Sn8Ge3Si5 [Pm] / r2SCAN+SOC / density of states within about 0.4 eV of the Fermi energy: 0.092 states/eV per atom